DFT results

| formula | functional | remark | result |
|---|---|---|---|
| amorphous Zr$_{0.41}$Ca$_{0.27}$Hf$_{0.23}$Cu$_{0.09}$ | r2SCAN | a learned potential made the glass; the alloy has partly unmixed; this method failed its lab check | thermal conductivity at 100 K 1.53 W/m·K; thermal conductivity at 150 K 2.16 W/m·K; thermal conductivity at 200 K 2.76 W/m·K; thermal conductivity at 250 K 3.37 W/m·K; thermal conductivity at 400 K 5.22 W/m·K; thermal conductivity at 500 K 6.50 W/m·K |
| amorphous Zr67Ti33 | r2SCAN | a learned potential made the glass; some cells are partly ordered; this method failed its lab check | thermal conductivity at 100 K 2.11 W/m·K; thermal conductivity at 150 K 2.98 W/m·K; thermal conductivity at 200 K 3.82 W/m·K; thermal conductivity at 250 K 4.64 W/m·K; thermal conductivity at 400 K 7.13 W/m·K; thermal conductivity at 500 K 8.83 W/m·K |
| amorphous Cr50Al25C25 | r2SCAN | a learned potential made the glass; this method failed its lab check | thermal conductivity at 100 K 1.64 W/m·K; thermal conductivity at 150 K 2.39 W/m·K; thermal conductivity at 200 K 3.06 W/m·K; thermal conductivity at 250 K 3.69 W/m·K; thermal conductivity at 400 K 5.52 W/m·K; thermal conductivity at 500 K 6.73 W/m·K |
| amorphous Ca68Zr20B7P5 | r2SCAN | a learned potential made the glass; the alloy has partly unmixed; this method failed its lab check | thermal conductivity at 100 K 1.99 W/m·K; thermal conductivity at 150 K 2.86 W/m·K; thermal conductivity at 200 K 3.71 W/m·K; thermal conductivity at 250 K 4.55 W/m·K; thermal conductivity at 400 K 7.03 W/m·K; thermal conductivity at 500 K 8.65 W/m·K |
| amorphous Ni50B30W20 | r2SCAN | a learned potential made the glass; this method failed its lab check | thermal conductivity at 100 K 1.91 W/m·K; thermal conductivity at 150 K 2.74 W/m·K; thermal conductivity at 200 K 3.52 W/m·K; thermal conductivity at 250 K 4.29 W/m·K; thermal conductivity at 400 K 6.56 W/m·K; thermal conductivity at 500 K 8.07 W/m·K |
| amorphous Ni$_{0.5}$B$_{0.33}$W$_{0.17}$ | r2SCAN | a learned potential made the glass; this method failed its lab check | thermal conductivity at 600 K 9.38 W/m·K |
| amorphous W$_{0.71}$Ni$_{0.29}$ | r2SCAN | a learned potential made the glass; some cells are partly ordered; this method failed its lab check | thermal conductivity at 100 K 2.32 W/m·K; thermal conductivity at 150 K 3.29 W/m·K; thermal conductivity at 200 K 4.21 W/m·K; thermal conductivity at 250 K 5.12 W/m·K; thermal conductivity at 400 K 7.81 W/m·K; thermal conductivity at 500 K 9.62 W/m·K |
| amorphous Cu$_{0.59}$B$_{0.21}$Pd$_{0.13}$Zr$_{0.07}$ | r2SCAN | a learned potential made the glass; this method failed its lab check | thermal conductivity at 100 K 2.16 W/m·K; thermal conductivity at 150 K 3.04 W/m·K; thermal conductivity at 200 K 3.86 W/m·K; thermal conductivity at 250 K 4.67 W/m·K; thermal conductivity at 400 K 7.07 W/m·K; thermal conductivity at 500 K 8.68 W/m·K |
| amorphous Ni$_{0.59}$Zr$_{0.34}$Cu$_{0.07}$ | r2SCAN | a learned potential made the glass; this method failed its lab check | thermal conductivity at 600 K 9.53 W/m·K |
| amorphous Pd-Cu-P-Ni (30 at.% Cu, 20 at.% P and 10 at.% Ni, balance Pd) | r2SCAN | a learned potential made the glass; this method failed its lab check | thermal conductivity at 600 K 10.0 W/m·K |
| amorphous Mo58N33Ti9 | r2SCAN | a learned potential made the glass; some cells are partly ordered; this method failed its lab check | thermal conductivity at 100 K 1.79 W/m·K; thermal conductivity at 150 K 2.53 W/m·K; thermal conductivity at 200 K 3.23 W/m·K; thermal conductivity at 250 K 3.92 W/m·K; thermal conductivity at 400 K 5.98 W/m·K; thermal conductivity at 500 K 7.40 W/m·K |
| non-crystalline Cu43Ni16Zr11B30 | r2SCAN | a learned potential made the glass; this method failed its lab check | thermal conductivity at 100 K 1.93 W/m·K; thermal conductivity at 150 K 2.74 W/m·K; thermal conductivity at 200 K 3.51 W/m·K; thermal conductivity at 250 K 4.27 W/m·K; thermal conductivity at 400 K 6.53 W/m·K; thermal conductivity at 500 K 8.02 W/m·K |
| amorphous Zr66Pd21N13 | r2SCAN | a learned potential made the glass; this method failed its lab check | thermal conductivity at 600 K 8.22 W/m·K |
| amorphous W$_{0.56}$Cu$_{0.39}$P$_{0.05}$ | r2SCAN | a learned potential made the glass; some cells are partly ordered; this method failed its lab check | thermal conductivity at 100 K 2.03 W/m·K; thermal conductivity at 150 K 2.87 W/m·K; thermal conductivity at 200 K 3.67 W/m·K; thermal conductivity at 250 K 4.46 W/m·K; thermal conductivity at 400 K 6.81 W/m·K; thermal conductivity at 500 K 8.37 W/m·K |
| amorphous W$_{0.55}$B$_{0.4}$Ta$_{0.05}$ | r2SCAN | a learned potential made the glass; this method failed its lab check | thermal conductivity at 600 K 9.18 W/m·K |
| amorphous W$_{0.62}$Si$_{0.38}$ | r2SCAN | a learned potential made the glass; this method failed its lab check | thermal conductivity at 600 K 8.45 W/m·K |
| amorphous Zr50B31Al19 | r2SCAN | a learned potential made the glass; this method failed its lab check | thermal conductivity at 100 K 1.47 W/m·K; thermal conductivity at 150 K 2.08 W/m·K; thermal conductivity at 200 K 2.66 W/m·K; thermal conductivity at 250 K 3.23 W/m·K; thermal conductivity at 400 K 4.99 W/m·K; thermal conductivity at 500 K 6.18 W/m·K |
| amorphous W-B-Ti (40 at.% B and 10 at.% Ti, balance W) | r2SCAN | a learned potential made the glass; this method failed its lab check | thermal conductivity at 600 K 8.74 W/m·K |
| amorphous W-B-Ta (40 at.% B and 10 at.% Ta, balance W) | r2SCAN | a learned potential made the glass; this method failed its lab check | thermal conductivity at 600 K 9.06 W/m·K |
| amorphous W-Ni-P-B (30 at.% Ni, 20 at.% P and 10 at.% B, balance W) | r2SCAN | a learned potential made the glass; this method failed its lab check | thermal conductivity at 600 K 8.22 W/m·K |
| amorphous Ni$_{0.69}$La$_{0.25}$P$_{0.06}$ | r2SCAN | a learned potential made the glass; this method failed its lab check | thermal conductivity at 600 K 7.04 W/m·K |
| amorphous Ca70Zr20La10 | r2SCAN | a learned potential made the glass; the alloy has partly unmixed; some cells are partly ordered; this method failed its lab check | thermal conductivity at 600 K 11.2 W/m·K |
| amorphous W$_{0.67}$N$_{0.28}$P$_{0.05}$ | r2SCAN | a learned potential made the glass; this method failed its lab check | thermal conductivity at 100 K 1.60 W/m·K; thermal conductivity at 150 K 2.24 W/m·K; thermal conductivity at 200 K 2.85 W/m·K; thermal conductivity at 250 K 3.46 W/m·K; thermal conductivity at 400 K 5.26 W/m·K; thermal conductivity at 500 K 6.47 W/m·K |
| amorphous Ni50Ta50 | r2SCAN | a learned potential made the glass; some cells are partly ordered; this method failed its lab check | thermal conductivity at 600 K 9.86 W/m·K |
| amorphous Mo$_{0.68}$Ni$_{0.18}$P$_{0.14}$ | r2SCAN | a learned potential made the glass; this method failed its lab check | thermal conductivity at 600 K 11.7 W/m·K |
| amorphous Ta$_{0.51}$Ni$_{0.49}$ | r2SCAN | a learned potential made the glass; this method failed its lab check | thermal conductivity at 100 K 2.02 W/m·K; thermal conductivity at 150 K 2.86 W/m·K; thermal conductivity at 200 K 3.66 W/m·K; thermal conductivity at 250 K 4.45 W/m·K; thermal conductivity at 400 K 6.81 W/m·K; thermal conductivity at 500 K 8.40 W/m·K |
| amorphous Ta-N (25 at.% N, balance Ta) | r2SCAN | a learned potential made the glass; some cells are partly ordered; this method failed its lab check | thermal conductivity at 600 K 7.98 W/m·K |
| amorphous W$_{0.52}$Ta$_{0.26}$Si$_{0.15}$P$_{0.07}$ | r2SCAN | a learned potential made the glass; this method failed its lab check | thermal conductivity at 100 K 1.76 W/m·K; thermal conductivity at 150 K 2.49 W/m·K; thermal conductivity at 200 K 3.20 W/m·K; thermal conductivity at 250 K 3.90 W/m·K; thermal conductivity at 400 K 6.02 W/m·K; thermal conductivity at 500 K 7.49 W/m·K |
| amorphous Zr$_{0.61}$Y$_{0.39}$ | r2SCAN | a learned potential made the glass; some cells are partly ordered; this method failed its lab check | thermal conductivity at 600 K 8.35 W/m·K |
| amorphous W$_{0.65}$Si$_{0.29}$Al$_{0.06}$ | r2SCAN | a learned potential made the glass; some cells are partly ordered; this method failed its lab check | thermal conductivity at 600 K 8.66 W/m·K |
| amorphous Zr-Cu (30 at.% Cu, balance Zr) | r2SCAN | a learned potential made the glass; this method failed its lab check | thermal conductivity at 100 K 2.04 W/m·K; thermal conductivity at 150 K 2.87 W/m·K; thermal conductivity at 200 K 3.67 W/m·K; thermal conductivity at 250 K 4.45 W/m·K; thermal conductivity at 400 K 6.79 W/m·K; thermal conductivity at 500 K 8.37 W/m·K |
| amorphous Zr-Cu (20 at.% Cu, balance Zr) | r2SCAN | a learned potential made the glass; this method failed its lab check | thermal conductivity at 100 K 2.05 W/m·K; thermal conductivity at 150 K 2.89 W/m·K; thermal conductivity at 200 K 3.71 W/m·K; thermal conductivity at 250 K 4.51 W/m·K; thermal conductivity at 400 K 6.94 W/m·K; thermal conductivity at 500 K 8.56 W/m·K |